TiVO$_4$ in Pca2$_1$, chromium atom occupying a vanadium lattice site (Cr$_\text{V}$), x_Cr = 25% / PBEsol / net spin magnetic moment per cell 5 μB / highest spin moment of any atom 2.229 μB
Ca$_2$NiCu(11$\bar{2}$0) surface in R3m, t$_{film}$ = 6.1 Å / mBEEF (remark: doubtful: it includes the strain energy of another functional's geometry) / γ$_{surf}$ 0.83 J/m^2
ordered Hf$_{0.75}$Zr$_{0.25}$S$_{1.75}$Te$_{0.25}$ in P3m1, phosphorus atom occupying a sulfur lattice site (P$_\text{S}$) (site 4 of 7), substituted fraction x = 1/28 / r2SCAN+D3(BJ) / energy of substitution 2.91 eV
La$_2$Rh$_2$In$_3$ in C2/m / optB86b-vdW / N(E) within ~0.4 eV of E$_F$ 0.648 states/eV per atom
RbCuO$_2$(100) surface in Cmcm, t$_{film}$ = 4.9 Å / PBEsol / electron affinity (EA) 2.01 eV
InAl$_5$P$_4$Sb$_2$ in P3m1, germanium atom occupying an antimony lattice site (Ge$_\text{Sb}$) (next to 1 Al and 3 In), substituted fraction x = 1/6 / HSE06 (remark: doubtful: it includes the strain energy of another functional's geometry) / energy of substitution 0.02 eV
La2YIn3Te6 in C2/m, neutral Te-on-In antisite (site 1 of 2), 36-atom cell, from the pure elements / r2SCAN / ΔE$_f$ 1.14 eV
CoAsO$_4$(110) surface in Imma, t$_{film}$ = 4.0 Å / HSE06 / γ$_{surf}$ 0.44 J/m^2